First-principles data

formula, space group, case, functional, remark, result
Fe5ZrHf4, P4/mmm, -, r2SCAN meta-GGA, -, mean density of states in a window of roughly ±0.2 eV centred on E_F 0.265 states/eV per atom
Ag3AuY2(110), P4mm, 5.2 Å slab, SOGGA, -, mean density of states in a window of roughly ±0.2 eV centred on E_F 0.859 states/eV per atom
AlCoIr2(11-20), P3m1, 8.1 Å slab, r2SCAN meta-GGA, -, mean density of states in a window of roughly ±0.2 eV centred on E_F 0.793 states/eV per atom; spin polarization near the Fermi level 1.26 %; largest single-site spin moment (m_max) 1.994 Bohr magnetons
ZrNb3C3, R3m, -, rMS-RPBEl, -, mean density of states in a window of roughly ±0.2 eV centred on E_F 0.655 states/eV per atom
Ga2Ba3Si4, C2/m, -, r2SCAN meta-GGA, -, mean density of states in a window of roughly ±0.2 eV centred on E_F 0.407 states/eV per atom
InZnMg, -, "(11-20) slab, approximately 9 Å thick, with Sn on the outermost In sites", DFT (PBEsol), -, mean density of states in a window of roughly ±0.2 eV centred on E_F 0.515 states/eV per atom
TiAl5, C2/m, "(010) surface, 17.1 Å film", rev-vdW-DF2, -, mean density of states in a window of roughly ±0.2 eV centred on E_F 0.590 states/eV per atom
Bi4Ni(100), P4/nbm, 13.0 Å slab, SG4, doubtful, mean density of states in a window of roughly ±0.2 eV centred on E_F 0.555 states/eV per atom
Sr3MnN3, P63/m, "(0001) surface, 10.4 Å film", r2SCAN meta-GGA, -, mean density of states in a window of roughly ±0.2 eV centred on E_F 0.331 states/eV per atom; spin polarization near the Fermi level 49.85 %; largest single-site spin moment (m_max) 1.727 Bohr magnetons
Ga3AgBa(100), I4mm, 6.7 Å slab, DFT-LDA, doubtful, mean density of states in a window of roughly ±0.2 eV centred on E_F 0.670 states/eV per atom
NiPtCoSi3(11-20), R3m, 3.7 Å slab, r2SCAN+rVV10, "doubtful: the cells may differ in a second way, such as a distortion that only some of them made, so their differences needn't come from the stated change", mean density of states in a window of roughly ±0.2 eV centred on E_F 0.649 states/eV per atom
L12 FePd3, Pm-3m, "(311) surface, 5.8 Å film", AM05, -, mean density of states in a window of roughly ±0.2 eV centred on E_F 0.884 states/eV per atom; largest single-site spin moment (m_max) 3.426 Bohr magnetons
CrCa3N3(001), Cmcm, 10.0 Å slab, DFT-LDA, -, mean density of states in a window of roughly ±0.2 eV centred on E_F 0.353 states/eV per atom; spin polarization near the Fermi level 42.56 %; largest single-site spin moment (m_max) 0.816 Bohr magnetons
V2Hf2C3, C2/m, -, DFT (PBEsol), -, mean density of states in a window of roughly ±0.2 eV centred on E_F 0.404 states/eV per atom; Voigt–Reuss–Hill shear modulus 150.5 GPa; aggregate Young's modulus Y (VRH) 366.5 GPa; Poisson's ratio from the Hill-averaged bulk and shear moduli 0.217; longitudinal wave speed c_L in a polycrystal 6.484 km/s; aggregate shear-wave velocity V_S 3.896 km/s
Ti2PtCuAl2, P-6m2, "(11-20) surface, 4.3 Å film", MS-B86bl, -, mean density of states in a window of roughly ±0.2 eV centred on E_F 1.373 states/eV per atom
CoFe2Mn(11-20), P-6m2, 6.1 Å slab, vdW-DF-C09, doubtful, mean density of states in a window of roughly ±0.2 eV centred on E_F 1.249 states/eV per atom; spin polarization near the Fermi level -0.77 %; largest single-site spin moment (m_max) 2.691 Bohr magnetons
ScNb2B6, P6/mmm, "(10-10) surface, 13.9 Å film", DFT-LDA, -, mean density of states in a window of roughly ±0.2 eV centred on E_F 0.233 states/eV per atom
Al4Ga4Mg5(100), I4/m, 7.7 Å slab, r2SCAN meta-GGA, doubtful, mean density of states in a window of roughly ±0.2 eV centred on E_F 0.331 states/eV per atom
TiMoAl4, -, "(001) film, about 12 Å thick ({001} on the underlying tetragonal axes), with Ni for the outermost Ti", MS1, -, mean density of states in a window of roughly ±0.2 eV centred on E_F 0.619 states/eV per atom
TaPt4, I4/m, "(101) surface, 13.3 Å film", OFR2, -, mean density of states in a window of roughly ±0.2 eV centred on E_F 0.809 states/eV per atom
Cu8Cr(001), I4/mmm, 3.6 Å slab, HSE06 hybrid DFT, -, mean density of states in a window of roughly ±0.2 eV centred on E_F 0.296 states/eV per atom; largest single-site spin moment (m_max) 4.085 Bohr magnetons
Nb2Ta(001), I4/mmm, 14.8 Å slab, r2SCAN+SOC, -, mean density of states in a window of roughly ±0.2 eV centred on E_F 1.051 states/eV per atom
PdVS2(11-20), P-6m2, 4.6 Å slab, HSEsol, -, mean density of states in a window of roughly ±0.2 eV centred on E_F 0.438 states/eV per atom
CrW3V4(110), P4/mmm, 4.3 Å slab, DFT (PBEsol), -, mean density of states in a window of roughly ±0.2 eV centred on E_F 1.573 states/eV per atom